{"compound": "Si dangling bond back-bonded to one Ge, one O and one Si near the interface of HfO2/SiO2 on Si0.5Ge0.5(001) pseudomorphically strained to Si", "system": "0.7 Å into the Si0.5Ge0.5 from interface 1, the upper (001) face of Si0.5Ge0.5 against SiO2, total charge +1, reaction: Si-H → bare Si + H in a nearby bond", "method": "HSE06", "remark": "one path at one site in one model; this method missed its lab check", "energy of the transition state relative to the neutral passivated site alone and a hole at the valence edge of Si0.5Ge0.5 [eV]": 2.99, "energy of the final state relative to the neutral passivated site alone and a hole at the valence edge of Si0.5Ge0.5 [eV]": 2.18}